Calculated properties

At the r2SCAN+D3(BJ) level, Sn2Pt2S6TeSe in P1 shows a ΔH_f of -0.5 eV atom⁻¹.
At the PBEsol level, ScHfIrCo in F-43m, #216 shows a length of lattice vector a of 6.336 Å, a ρ_calc of 12.39 g cm⁻³, an average nearest-neighbor distance of 2.744 Å, a shortest bond length from Co to its first coordination sphere of 2.744 Å and a d_max from Co to its first coordination shell of 2.744 Å.
At the HSE06+D3 level, HgBrI in Cmc21, #36 (pressurized to 4 GPa) shows a d_max from I to its first coordination shell of 2.917 Å and a volume change of -26.51 %.
At the PBEsol level, NaMnO2 in P2/c (+0.75% uniaxial strain along [001]) shows a magnetization M of 0.0 μB per atom.